With r2SCAN, we obtain for a 2D slab of C (+1.6% biaxial strain in its plane) a min. optical phonon freq. at Γ (imag. as negative) of 886.1 cm⁻¹. Calculations on HgZn$_{3}$S$_{4}$ (Pm, #6) (+3% biaxial strain in the (010) plane, other dimensions held) with PBEsol yield a min. optical phonon freq. at Γ (imag. as negative) of 37.04 cm⁻¹. With rev-vdW-DF2, we obtain for Ti$_{2}$Si (R-3m, #166) a min. optical phonon freq. at Γ (imag. as negative) of 238.7 cm⁻¹. Calculations on HfSSe (P3m1, #156) (-1.5% uniaxial strain along [0001]) with rev-vdW-DF2 yield a min. optical phonon freq. at Γ (imag. as negative) of 101.5 cm⁻¹. Calculations on AlSc$_{2}$N$_{3}$ (P-3m1, #164) with LDA yield a min. optical phonon freq. at Γ (imag. as negative) of 191.6 cm⁻¹. Calculations on Sb (I4$_{1}$/amd, #141) with PBEsol yield a min. optical phonon freq. at Γ (imag. as negative) of 59.54 cm⁻¹. With LDA, we obtain for GeSnO$_{4}$ (Cmmm, #65) (+3% uniaxial strain along [010], other dimensions held) (remark: doubtful: the pseudopotential, basis or grid may have caused an error) a min. optical phonon freq. at Γ (imag. as negative) of 112.5 cm⁻¹. Calculations on α-LiAlO2 (R-3m) (+0.8% uniaxial strain along [1-100]) with rigid-ion Morse (force field) yield a min. optical phonon freq. at Γ (imag. as negative) of 289.1 cm⁻¹.